DFT results

1. GaAs (space group F-43m), Si on As's site at the As core of the Frank partial of vacancy type, Burgers vector 1/3⟨111⟩, line along ⟨110⟩, fault plane (111), lowest core structure found, one defect per 16.0 Å of line: HSE06 on r2SCAN geometries (remark: not checked against measurements; includes the potential of a charged line, which depends on the cell) Fermi level above the bulk VBM at which the defect at the core changes between charge states +1 and 0 0.45 eV, Fermi level above the bulk VBM at which the defect at the core changes between charge states 0 and -1 0.48 eV
2. elemental silicon (Si) (space group Fd-3m, no. 227), 30° Shockley partial dislocation with an Ag interstitial, Burgers vector 1/6⟨112⟩, line along ⟨110⟩, glide plane (111), core structure: glide set, with its core atoms paired along the line, one defect per 15.4 Å of line: r²SCAN (remark: not checked against measurements) Fermi level above the bulk VBM at which the defect at the core changes between charge states +1 and 0 0.61 eV